Computed values

Formula, Space group, Method, Total magnetic moment per atom [μB/atom]
Ta₄V₂MnCo₅, Amm2, r²SCAN, 0.4